Calculated properties

Formula & Symmetry & System & Theory & Remark & Result \\
\hline
the gas-phase dissociative electron attachment e⁻ + VMe3 → VMe2 + CH3⁻ & - & - & ωB97M-V//ωB97X-D3(BJ) & not checked against measurements & thermochemical threshold at 0 K 2.24 eV \\
H2O adsorbed on β-Si3N4(0001) with 6.0 F and 6.0 NH per nm² & - & coverage 0.67 per nm², intact & RPA+rSE@PBEsol//r²SCAN+rVV10 & not checked against measurements & adsorption energy, negative when adsorption is favourable -0.41 eV \\
*Mo(NH$_{2}$)F$_{4}$ → *MoF$_{4}$ + *NH$_{2}$ on β-Mo$_{2}$N(001) (Mo/N-terminated) & - & - & optB88-vdW//rev-vdW-DF2 & the same calculation in rev-vdW-DF2 missed its lab check; the program warned about an electronic state & activation energy from the adsorbed reactant 0.97 eV \\
product-side complex on the gas-phase ligand-exchange pathway from Ta(CH$_{3}$)$_{3}$Cl$_{2}$ + BH$_{3}$ to TaH(CH$_{3}$)$_{2}$Cl$_{2}$ + BH$_{2}$CH$_{3}$ & - & multiplicity = 1 & PBE0-D3(BJ)//ωB97X-D3(BJ) & not checked against measurements & enthalpy relative to the separated reactants at 298 K -166.5 kJ mol⁻¹ \\
pair of neutral Si and W atoms in vacuum & - & putative electronic ground state & scalar-relativistic r²SCAN & - & highest occupied orbital eigenvalue ε$_{H}$ at 1.2 Å -3.53 eV; highest occupied orbital eigenvalue ε$_{H}$ at 1.3 Å -3.91 eV; highest occupied orbital eigenvalue ε$_{H}$ at 1.4 Å -4.43 eV; highest occupied orbital eigenvalue ε$_{H}$ at 1.5 Å -4.71 eV; highest occupied orbital eigenvalue ε$_{H}$ at 1.6 Å -4.51 eV; highest occupied orbital eigenvalue ε$_{H}$ at 1.8 Å -4.40 eV \\
amorphous In-Ga-Zn oxide (In:Ga:Zn = 5:1:6) & - & Zn atom (with a share of the trapped electrons; neighbours O at 1.97, 1.97 and 2.00 Å; nearest metal In at 2.56 Å; 2.48 Å from the defect) at an O vacancy holding one H (charge -1; as H on metal; the missing O was bonded to 2 In and 2 Zn; nearest metals Zn at 1.9 Å, In at 2.1 Å, In at 2.1 Å, Zn at 2.5 Å and In at 3.2 Å) & DFT-r2SCAN & not checked against measurements; a learned potential made the glass; it may ionize in a larger cell; metals trap two of the electrons, and in HSE06 such forms are almost never as stable as charge +1; without the cell's charged background, about 0.2 eV higher per unit of positive charge; with the core hole its sign may differ & initial-state chemical shift of the Zn 1s binding energy from its mean in the defect-free film 0.67 eV; initial-state ΔBE(Zn 1s) vs. the same atom without the defect 0.60 eV \\
OH-terminated amorphous SiO$_{2}$ (4.1 OH nm⁻²) & - & reaction O-H* + SiH(NMe2)3 → O-SiH(NMe2)2* + HNMe2 (SiH(NMe2)3 = tris(dimethylamino)silane) at a full inhibitor layer of (dimethylamino)trimethylsilane (bound by SiMe3(NMe2) + H* → SiC3H9* + C2H7N; 2.8 per nm²), 1.45 nm² supercell & ωB97M-V//r²SCAN+rVV10 & not checked against measurements; one patch of a glass that a learned potential made; the slab has a lower form & ΔE$_{r}$ for non-interacting reactants going to non-interacting products 0.10 eV \\
Ag in place of one Sc atom 2.6 Å below the Al/Sc-terminated Al3Sc(111) surface & - & - & BEEF-vdW on rescaled rev-vdW-DF2 geometries & the same calculation in rev-vdW-DF2 missed its lab check on pure metals & E$_{sub}$ (Ag replacing Sc, solid Ag and Sc as references) 2.12 eV; segregation energy relative to the equivalent site 4.9 Å below the surface (negative if this site is favored) -0.62 eV \\
SiF$_{2}$(ads) → SiF(ads) + F(ads) on the Ir(111) surface & - & - & rev-vdW-DF2 & not checked against measurements & ΔE$_{rxn}$ (species adsorbed separately) 1.19 eV \\
HfO$_{4}$Zr & Pc, monoclinic & zirconium vacancy, -2 charge state, polar o-phase, Hf and Zr ordered on alternate (001) planes & DFT-r2SCAN & such values missed their lab check, which had only other elements & Hf 4f E$_{B}$(defective) − E$_{B}$(pristine), initial state only, single atom, 3rd highest value of 3 kinds of site at 3.4 Å from the defect centre -0.65 eV; initial-state Hf 4f core-level binding-energy shift relative to the perfect crystal, averaged over 2 atoms 3.4 Å from the defect center (2nd highest value among 3 site types at that distance) -0.46 eV; initial-state Hf 4f BE shift vs. pristine bulk (one atom at 3.4 Å from the defect center, highest-valued of 3 distinct environments there) -0.20 eV; Zr 3d E$_{B}$(defective) − E$_{B}$(pristine) in the initial-state picture for an atom 3.4 Å from the defect centre -0.56 eV; Zr 3d E$_{B}$(defective) − E$_{B}$(pristine) in the initial-state picture for an atom 3.5 Å from the defect centre -0.58 eV; Zr 3d E$_{B}$(defective) − E$_{B}$(pristine) in the initial-state picture for an atom 3.8 Å from the defect centre -0.20 eV \\
CaPdSi & P2$_{1}$/c, monoclinic & r2SCAN-optimized geometry with lattice parameters b < a < c & DFT-HSE06 & - & resistivity scaling figure of merit ρλ (constant-λ approximation, from orientation-averaged σ) 28.8 ×10⁻¹⁶ Ω m² \\
monoclinic HfO2 & P21/c & As on O's site, on the O site with 3 Hf neighbours at a mean 2.08 Å, net spin 0 μB at charge +1 and 1 μB at charge 0 & DFT-r2SCAN & it has rearranged away from the named sites; one charge is never the lowest (negative U) & total mass-weighted distortion ΔQ (+1/0) 5.27 amu^½ Å; maximum displacement of any atom between the q = +1 and q = 0 geometries 0.48 angstrom \\